First-principles data

Task: estimate the PBEsol result for FeAl₆ (Cmcm).
Answer: DOS within ~0.4 eV of EF 0.330 states/eV per atom

Task: estimate the optB86b-vdW result for MnNi3Te3Se (R3m).
Answer: DOS within ~0.4 eV of EF 0.681 states/eV per atom

Task: estimate the EV93 result for ordered In₀.₄Al₀.₆P₀.₆As₀.₄ (Imm2).
Answer: average ε∞ 8.684 and long-wavelength index of refraction (isotropic average) 2.947

Q: What does PET-OMat-S (machine-learned potential) give for a cadmium-for-titanium substitution (site 2 of 2) in Ni3Ti-type TiPt₃ (1 in 8)?
A: The ΔE_sub is 2.4 eV.

Q: What does DD-RSH-CAM give for a cadmium-for-zinc substitution in Y₂NiZnO₆ (R-3) (1 in 4)?
A: The theoretical widest DOS gap near the Fermi level EF is 3.120 eV and the theoretical electronic gap between occupied and empty levels is 3.120 eV.

Q: What does r²SCAN give for a titanium-for-scandium substitution in scandium arsenide (P6₃/mmc) (1 in 16)?
A: The unit-cell edge length a is 3.851 Å, the unit-cell parameter c is 12.87 Å, the mean dopant–neighbour distance over the 6 closest atoms is 2.676 Å and the relative variation of the volume per atom is -1.243 %.

Task: estimate the PBEsol result for a (1 1 0) slab of NiAl₄ (I4/mmm) (7.8 Å film).
Answer: E_surf 1.4 J/m2

Task: estimate the r²SCAN+rVV10 result for HfTaSeS3 (Pm).
Answer: unit-cell edge length a 6.110 Å, length of lattice vector b 3.506 Å, unit-cell parameter c 6.009 Å, theoretical density 6.896 g/cc, average nearest-neighbor distance 2.504 Å and mean separation ⟨d⟩ between sulfur and its 3 closest neighbors 2.502 Å

Task: estimate the HSE06 result for a selenium-for-cadmium substitution in chalcopyrite cadmium germanium phosphide (1 in 10).
Answer: unit-cell edge length a 5.819 Å, unit-cell parameter c 10.66 Å, mean dopant–neighbour distance over the 4 closest atoms 2.657 Å and relative variation of the volume per atom 0.295 %

Task: estimate the r²SCAN result for LiCdTi₂Al₂Ga₂ (Fmm2).
Answer: theoretical density 5.308 g/cc, average nearest-neighbor distance 2.768 Å, unit-cell edge length a 7.803 Å, length of lattice vector b 8.113 Å, unit-cell parameter c 16.15 Å and mean separation ⟨d⟩ between cadmium and its 12 closest neighbors 2.842 Å

Q: What does mBEEF give for P substituting for O (site 5 of 5) in PbZrO3 (Pbam) (1 in 24)?
A: The theoretical widest DOS gap near the Fermi level EF is 1.248 eV and the theoretical electronic gap between occupied and empty levels is 0.521 eV.

Task: estimate the r²SCAN result for a cadmium-for-tin substitution in ilmenite zinc metastannate (1 in 8).
Answer: total spin magnetic moment of the cell 2 μB and maximum spin magnetic moment on a single atom 0.247 μB

Q: What does TM give for Ge substituting for C (next to 4 Si) in Ta2TiSi2C5 (P3m1) (1 in 15) (remark: doubtful: it includes the strain energy of another functional's geometry)?
A: The ΔE_sub is 1.1 eV.

Q: What does HSE03 give for a mercury-for-indium substitution in AuIn (P6₃/mmc) (1 in 16)?
A: The DOS within ~0.4 eV of EF is 0.379 states/eV per atom.

Q: What does r²SCAN give for Ag₂HgSnS₂Se₂ (C2)?
A: The E_form is -0.3 eV atom⁻¹.

Task: estimate the PBEsol result for Se substituting for N in AgCNS (Pnnm) (25% Se).
Answer: total spin magnetic moment of the cell 1 μB and maximum spin magnetic moment on a single atom 0.336 μB